Within r²SCAN+rVV10, triclinic C18H14Cl2PdS2 in No. 2 is found to have a nearest-neighbour bond length d(C–H) of 1.08 Å, a nearest-neighbour C–C distance of 1.39 Å, a nearest-neighbour bond length d(C–S) of 1.77 Å, a nearest-neighbour bond length d(Pd–S) of 2.26 Å and a nearest-neighbour bond length d(Pd–Cl) of 2.33 Å.

Within r2SCAN meta-GGA, half-Heusler NbIrGe in F-43m is found to have a nearest-neighbour bond length d(Ir–Ge) of 2.59 Å and a nearest-neighbour bond length d(Nb–Ir) of 2.59 Å.

Within r2SCAN meta-GGA, monoclinic Sr7Re4O19 in No. 12 is found to have a nearest-neighbour bond length d(Re–O) of 1.81 Å and a nearest-neighbour bond length d(Sr–O) of 2.50 Å.

Within r2SCAN meta-GGA, rhombohedral SrMg2Au4Al in No. 166 is found to have a nearest-neighbour bond length d(Au–Al) of 2.66 Å, a nearest-neighbour bond length d(Mg–Au) of 2.70 Å and a nearest-neighbour bond length d(Sr–Au) of 3.30 Å.

Within r2SCAN meta-GGA, Sr6Ca7 in R-3m is found to have a nearest-neighbour Ca–Ca distance of 3.74 Å, a nearest-neighbour Sr–Sr distance of 3.88 Å and a nearest-neighbour bond length d(Sr–Ca) of 4.12 Å.

Ti(TeO3)2 in P21/c was studied in r2SCAN meta-GGA, where its nearest-neighbour bond length d(Te–O) equals 1.86 Å and its nearest-neighbour bond length d(Ti–O) equals 1.94 Å.

tetragonal FrBe4As3 in No. 123 was studied in r2SCAN meta-GGA, where its nearest-neighbour bond length d(Be–As) equals 2.26 Å and its nearest-neighbour bond length d(Fr–As) equals 3.76 Å.

Within r²SCAN+rVV10, monoclinic HfPoSe4 in No. 10 is found to have a nearest-neighbour bond length d(Hf–Se) of 2.69 Å and a nearest-neighbour bond length d(Po–Se) of 2.85 Å.